DFT results

DFT (r2SCAN) predicts that AuLuSi in #194 has a crystallographic density Dx of 11.29 g cm⁻³, a mean nearest-neighbour (NN) spacing of 2.655 Å, a cell length a of 4.219 Å, a unit cell dimension c of 7.632 Å and an average of the 12 shortest interatomic distances from the Lu site of 3.094 Å.
rVV10 gives Pt2S2ClF3 in #1 an enthalpy of formation of -0.9 eV/atom.
BLYP gives Sn2AgAu2 in #156 (remark: doubtful: it relaxed to a cell whose proportions differ from the given one's by over 8%) a density of states N(E) averaged over approximately EF ± 0.2 eV of 0.432 states/eV per atom.
SevenNet-0 (machine-learned potential) predicts that La4Ga2O in I4/mmm has a volume of 28 Å³ per atom.
SCAN predicts that ordered CdTe0.5Se0.5 in #115 has an average electron effective mass of 0.08 m_0.
DFT-PBEsol gives Cd5Be3S8 in #160 an average electron effective mass of 0.19 m_0.
DFT-PBEsol predicts that Sn4Cu2Pd in #166 has a second-order elastic constant C33 of 143.9 GPa, a second-order elastic constant C44 of 39.57 GPa, a Poisson's ratio (Hill) of 0.344, a polycrystalline longitudinal elastic wave velocity vl of 3.968 km s⁻¹, a vt (polycrystal) of 1.936 km s⁻¹ and a Debye temperature from elastic constants of 238.4 K.
MEAM (force field) predicts that Fe3Ni2 in #71 has a wavenumber of the lowest-lying optical phonon at the Brillouin zone centre (negative if imaginary) of -48.62 1/cm.
optB88-vdW gives ordered CaHf0.5Zr0.5O3 in #12 an average electron effective mass of 0.77 m_0.
WC predicts that PbIn2BaCl6 in #146 (remark: doubtful: it includes the strain energy of another functional's geometry) has an enthalpy of formation of -1.4 eV/atom.
hybrid DFT (HSE06) gives LaZn4Ba in #216 a B0 of 42 GPa.
HLE17 gives PbHg2TeSSe in P21 a theoretical lowest direct bandgap of 1.699 eV.